Computed values

formula  system  functional  remark  stable charge q between the valence and conduction band edges of a-In$_{2}$O$_{3}$ [e]
oxygen vacancy with incorporated fluorine near the interface between amorphous HfO$_{2}$ and the amorphous In$_{2}$O$_{3}$ beneath it  2.0 Å into the amorphous HfO2 from interface 1  r2SCAN  one site in one model; shallow levels aren't counted  1